DFT results

Crystal  System  Theory  Remark  Result
silicon dangling bond with two O back-bonds and one Si back-bond near the SiO2/Si(111) interface  1.4 Å into the amorphous SiO2 from interface 1, total charge 0, reaction: Si-H + H′2 → Si-H′ + HH′  DFT (r2SCAN)  one path at one site in one model; the same calculation in HSE06 missed its lab check  forward activation energy 2.03 eV; Ea,rev 2.03 eV; reaction energy, ΔE 0.00 eV
a Si dangling bond (backed by two C and one O) near the interface of SiO2 on 3C-SiC(001)  0.8 Å into the 3C-SiC from interface 1, total charge +1, reaction: Si-H + H on an anion → bare Si + H2  hybrid DFT (HSE06)  one path at one site in one model; a higher saddle may be missing; this method missed its lab check  forward activation energy 1.29 eV; Ea,rev 1.05 eV